We ran DFT-HSE06 on an O atom (bonded to 5 Y at 2.17 to 2.79 Å; 5.0 Å into the amorphous Y2O3 from the interface) in a stack of a-Y2O3 on a-SiO2 (remark: one small model of the interface) and found that its q_O (IAO, ground state) is -0.80 e.

When a substitutional Re impurity at the In site in InP is calculated with G0W0 from r²SCAN + r²SCAN+rVV10 relaxation energies (remark: spin-orbit coupling matters here, and is left out; less sure for a partly filled d or f shell; not converged with the cell's size; not checked against measurements), the (1+/0) CTL above the VBM is 0.63 eV.